{"formula": "tetragonal Bi2CdSi", "sg": "I-42d", "case": "uniaxially strained by +2% along [100]", "xc": "DFT-LDA", "E_strained − E_unstrained [meV/atom]": 1.481, "uniaxial tensile stress (negative in compression) [GPa]": 0.764}
{"formula": "tetragonal CdSe2Sn", "sg": "P4/mmm", "case": "lattice parameters set to CdHgSe2 values", "xc": "HSEsol", "lowest ω_opt(Γ) (< 0 if imaginary) [cm^-1]": 46.65}
{"formula": "cubic MoRu3", "sg": "Pm-3m", "xc": "r2SCAN-L", "cell volume per atom [Å^3/atom]": 14.3}
{"formula": "Sr2PtAgN", "sg": "P4/mmm", "xc": "GGA-PBEsol", "formation energy [eV per atom]": -0.54}
{"formula": "rhombohedral Mg3O5Zn2", "sg": "R-3m", "xc": "rigid-ion Morse (force field)", "lowest ω_opt(Γ) (< 0 if imaginary) [cm^-1]": 98.70}
{"formula": "tetragonal AuCdCs2I", "sg": "P4/nmm", "case": "at a pressure of 8 GPa", "xc": "r2SCAN meta-GGA", "lowest ω_opt(Γ) (< 0 if imaginary) [cm^-1]": 21.00}
{"formula": "orthorhombic Br3Cs2CuFr2", "sg": "Cmmm", "xc": "r2SCAN+D3(BJ)", "maximum phonon frequency at Γ (simulation cell) [cm^-1]": 81.58}
{"formula": "hexagonal GeSn", "sg": "P-6m2", "xc": "r2SCAN meta-GGA", "ρ [g/cm^3]": 5.521, "average nearest-neighbor distance ⟨d_NN⟩ [angstrom]": 2.565, "a [angstrom]": 4.315, "c [angstrom]": 7.138, "mean distance d_avg of the 4 nearest atoms from the Ge site [angstrom]": 2.608}